DFT results

| Formula | Space group | Case | Functional | Result | lab value |
|---|---|---|---|---|---|
| Th2MnCoC2H2 | P42/mnm, No. 136 | - | DFT (r2SCAN) | density 9.65 g/cm³; cohesive energy 5.32 eV/atom; states at Fermi level 0.249 per eV per atom | - |
| ordered Mg0.25Zn0.75S | I4/mmm, No. 139 | - | DFT (r2SCAN) | density 4.36 g/cm³; energy above competing phases 241 meV/atom; cohesive energy 3.16 eV/atom | - |
| Cs2PtHg | Cmcm, No. 63 | - | DFT (r2SCAN) | density 7.39 g/cm³; cohesive energy 2.06 eV/atom; states at Fermi level 0.144 per eV per atom | - |
| InTa2N2 | P-3m1 | - | DFT (r2SCAN) | density 12.45 g/cm³; energy above competing phases 350 meV/atom; cohesive energy 6.31 eV/atom; states at Fermi level 0.35 per eV per atom | - |
| PtI2Br2 | Cmmm, No. 65 | - | r2SCAN+rVV10 | density 6.76 g/cm³; energy above competing phases -16 meV/atom; cohesive energy 2.66 eV/atom | - |
| PdGa2O3 | Pm, No. 6 | - | DFT (r2SCAN) | density 7.10 g/cm³; energy above competing phases 69 meV/atom; cohesive energy 4.72 eV/atom; states at Fermi level 0.21 per eV per atom | - |
| tetragonal zirconium oxide | - | no spin | r2SCAN+rVV10 | density 6.09 g/cm³; cohesive energy 7.67 eV/atom | ZrO2 (monoclinic, P21/c): cohesive energy = 7.63 eV per atom (atomization enthalpy at 298 K, thermochemical cycle); ZrO2 (tetragonal, P42/nmc): density = 6.09 g/cm³ (ceramic, Y2O3-stabilised) |
| AgPSe | Pnma, No. 62 | - | r2SCAN+rVV10 | density 5.39 g/cm³; energy above competing phases 62 meV/atom; cohesive energy 3.20 eV/atom; states at Fermi level 0.14 per eV per atom | - |